DFT results

iridium palladium silicide (IrPdSi) [#216] was studied in PBEsol, where its atomic volume equals 15 Å³/atom.